First-principles data

Formula; Symmetry; Case; Method; Remark; Result
Ni2Se3; R-3; -; MS-PBEl; -; density of states within about 0.2 eV of the Fermi level 0.546 states/eV per atom
Fe4Ir3Ni; I4/mmm; -; DFT (PBEsol); not the ground state; "density of states within about 0.2 eV of the Fermi level 1.168 states/eV per atom; spin polarisation near the Fermi level 20.98 %; largest spin moment on one atom 2.141 μB"
Mg4In3Sn; P4/mmm; -; MS1; doubtful; density of states within about 0.2 eV of the Fermi level 0.400 states/eV per atom
Zr5Cu3; P4/mmm; biaxially strained by +1.5% in the (001) plane; DFT-LDA; -; density of states within about 0.2 eV of the Fermi level 0.885 states/eV per atom
CrRh4NiGa2; P4/mmm; -; optB86b-vdW; -; "density of states within about 0.2 eV of the Fermi level 0.998 states/eV per atom; spin polarisation near the Fermi level -22.37 %; largest spin moment on one atom 2.329 μB"
Ti6FeGa2; P-62m; -; r2SCAN meta-GGA; -; density of states within about 0.2 eV of the Fermi level 1.143 states/eV per atom
Cr3Fe3Ge2; R32; -; MS-B86bl; -; "density of states within about 0.2 eV of the Fermi level 0.821 states/eV per atom; spin polarisation near the Fermi level -1.81 %; largest spin moment on one atom 1.909 μB"
MnNiSi; P6_3/mmc; external pressure of 6 GPa; r2SCAN meta-GGA; -; "density of states within about 0.2 eV of the Fermi level 0.624 states/eV per atom; spin polarisation near the Fermi level -33.49 %; largest spin moment on one atom 3.164 μB"